Calculated properties

r2SCAN run on beryllium iridium zinc oxide Be2IrZnO6 (space group R-3, no. 148) finished: magnetization M = 0.3 μB/atom